DFT results

Compound & Space group & Method & Remark & Result & experimental value \\
\hline
Ba2CaO2Br2 & I4/mmm & DFT (r2SCAN) & - & formation energy -2.82 eV/atom & - \\
LiAlZr6I12 & R-3, No. 148 & r2SCAN+rVV10 & - & density 5.43 g/cm³; energy above competing phases 80 meV/atom; cohesive energy 3.90 eV/atom & - \\
Cs$_2$Te(001) surface & Pnma & HSE06, as a correction to r2SCAN+rVV10 & edges about 0.7 eV deeper on a face of like energy & ionisation energy by HSE06 at the most stable face 3.26 eV; electron affinity by HSE06 0.61 eV & Cs2Te (Pnma): ionisation energy 3.5 eV (photoemission threshold, Eg + Ea), electron affinity 0.2 eV \\
TiNbRh$_2$(102) surface & I4/mmm & DFT (r2SCAN) & - & surface energy 2.28 J/m2 & - \\
BaLa2Mn2O7 & I4/mmm & DFT (r2SCAN) & - & shear modulus 78 GPa; Young's modulus 201 GPa & - \\
Li2HoYTe4 & P2/m & r2SCAN+rVV10 & - & volume 28.2 Å³/atom & - \\
HfSb & P2$_1$3 & DFT (r2SCAN) & - & magnetic moment 0.00 μB/atom & - \\
Zr7Ta2N9 & Fm-3m & DFT (r2SCAN) & - & magnetic moment 0.00 μB/atom & - \\
Ba3Ca2Ge3 & Cmcm & DFT (r2SCAN) & - & magnetic moment 0.00 μB/atom & - \\
KScO$_2$(10$\bar{1}$1) surface & R$\bar{3}$m & DFT (r2SCAN) & may be polar & surface energy 1.44 J/m2 & - \\
Mg$_{24}$HgZn$_7$O$_{32}$ & P$\bar{4}$2m & hybrid DFT (HSE06) & - & calculated band gap 2.74 eV & - \\
Hf$_7$Pd$_8$Sn$_4$Sb$_4$ & I$\bar{4}$m2 & r2SCAN+rVV10 & - & formation energy -0.76 eV/atom & - \\
CsLiBeGeP$_4$ & I$\bar{4}$ & r2SCAN+rVV10 & - & formation energy -0.44 eV/atom & - \\
Eu2Hf2O7 & Fd-3m & hybrid DFT (HSE06) & - & volume 13.3 Å³/atom & - \\
In$_3$Zr$_6$N$_4$ & P6$_3$/mmc & DFT (r2SCAN) & - & formation energy -1.30 eV/atom & - \\
Mn$_2$FePt$_5$ & P4/mmm & DFT (r2SCAN) & - & bulk modulus 210 GPa & - \\